Calculated properties

gaseous InCl(NMe2) (name: chloro(dimethylamido)indium) was studied in PBE0-D3(BJ)//ωB97X-D3(BJ) (remark: not checked against measurements), where its VIE equals 8.23 eV, its AIE (cation is a loosely bound fragment complex) equals 5.44 eV, its vertical first electron affinity equals 1.60 eV, its AEA equals 2.40 eV and its vertical electron detachment energy of the anion equals 2.98 eV. The reaction O-[C3H9Si]* + MoCl5 → O-MoCl4* + [C3H9Si]Cl at a full inhibitor layer of (dimethylamino)trimethylsilane (bound by SiMe3(NMe2) + H* → SiC3H9* + C2H7N; 2.7 per nm²), less one molecule per cell, on amorphous Al2O3 surface bearing 7.2 OH groups per nm² (1.11 nm² periodic slab, gas held at 10 Pa) was studied in transition-state theory on rev-vdW-DF2//r²SCAN+rVV10 (remark: not checked against measurements; one patch of a glass that a learned potential made; the slab has a lower form; with estimated vibrations), where its log10 of the net rate per site in s⁻¹ at 250 °C, ignoring competing reactions equals -2.8, its log10 of the net rate per site in s⁻¹ at 400 °C, ignoring competing reactions equals -2.2 and its log10 of the net rate per site in s⁻¹ at 550 °C, ignoring competing reactions equals -1.8. Within scalar-relativistic r²SCAN, a free pair of neutral zinc and palladium atoms (lowest electronic state found, relative to the separated-atom limit) (remark: not checked against measurements) is found to have an interaction potential at an internuclear distance of 2.2 Å of -1.404 eV. Within ωB97M-V//ωB97X-D3(BJ), gaseous Ni(CO)3 (name: tricarbonylnickel) (remark: not checked against measurements) is found to have a vertical first electron affinity of 0.73 eV, an AEA of 0.89 eV and a vertical electron detachment energy of the anion of 1.02 eV. the reaction Ti(N(CH3)2)(Cp)* → Ti(Cp)* + N(CH3)2* on Si-terminated TiSi(210) (axes b < c < a) was studied in harmonic transition-state theory on r²SCAN+rVV10//rev-vdW-DF2 (remark: the same calculation in rev-vdW-DF2 missed its lab check on barriers), where its 200 °C forward rate constant, log10(k/s⁻¹) equals 2.7, its 300 °C forward rate constant, log10(k/s⁻¹) equals 4.7, its 400 °C forward rate constant, log10(k/s⁻¹) equals 6.2 and its lg(k_rev/s⁻¹) at 300 °C, site-normalised, unit coverages equals 10.2. Within optB88-vdW on rev-vdW-DF2 geometries, an ordered monolayer of the silanetriol C11H26O4Si (O-H* + R-Si(OH)3 → O-Si(OH)2R* + H2O, R = 11-hydroxyundecyl) on OH-terminated α-quartz SiO2(0001) with 9.7 geminal OH groups per nm² (remark: this kind of calculation missed its lab check; the silanes aren't cross-linked; at one density or more, includes a rearrangement of the surface) is found to have a grafting density that minimizes the energy per molecule (candidates 3.25 and 4.87) of 4.87 molecules/nm². A substitutional strontium dopant in Ge-I was studied in HSE06 (remark: a further charge may be stable; this method missed its lab check), where its highest thermodynamically stable charge state equals 0.00 e and its lowest stable charge state equals -2 e. Within r²SCAN-D4//ωB97X-D3(BJ), the gas-phase dissociative ionization e⁻ + AlMe2(SMe) → AlMe(SMe) + CH3⁺ + 2 e⁻ (remark: not checked against measurements) is found to have a thermochemical onset at 0 K of 13.36 eV. Within PBEsol + Boltzmann transport with a constant mean free path, Ag3Ga8Y3 in Immm, no. 71 (structure optimized with r2SCAN, axes chosen so that c > b > a) (remark: the same calculation in r2SCAN missed its lab check) is found to have a low-field Hall coefficient R0 for H ∥ a at T = 295 K of -19.7 ×10⁻¹⁰ m³/C, an ordinary low-field Hall coefficient RH for B ∥ b at 295 K (negative for electrons) of -9.15 ×10⁻¹⁰ m³/C, a low-field ordinary Hall coefficient RH at 295 K for B ∥ c of -7.76 ×10⁻¹⁰ m³/C and an orientation-averaged normal Hall coefficient at 295 K (low field, negative for n-type conduction) of -12.2 ×10⁻¹⁰ m³/C. Within r²SCAN+rVV10//rev-vdW-DF2, SiI2 adsorbate on Ni-terminated δ-Ni2Si(100) (lattice axes b < a < c) (remark: the same calculation in rev-vdW-DF2 missed its lab check; a bond is so stretched that an adsorbate may be little more than its pieces) is found to have an adsorbate binding energy (negative = attractive) of -3.99 eV and a ΔEf (vs. HI(g), SiH4(g), H2(g)) of -3.81 eV. interstitial O in a stack of amorphous HfO2 between Ru(0001) electrodes (1.5 Å from the electrode's outer plane at interface 2, 10.5×10¹³ per cm²) was studied in PBEsol (remark: one site in one model; not checked against measurements), where its formation energy with EF at the electrode Fermi level, relative to O2 molecules equals -3.20 eV. Within scalar-relativistic r²SCAN, a free pair of neutral carbon and chlorine atoms (lowest electronic state found, relative to the separated-atom limit) (remark: not checked against measurements) is found to have an interaction potential at an internuclear distance of 0.1 Å of 7736.4 eV, an interaction potential at an internuclear distance of 0.125 Å of 5444.5 eV, an interaction potential at an internuclear distance of 0.15 Å of 4037.1 eV, an interaction potential at an internuclear distance of 0.2 Å of 2447.8 eV, an interaction potential at an internuclear distance of 0.25 Å of 1584.5 eV and an interaction potential at an internuclear distance of 0.3 Å of 1061.8 eV.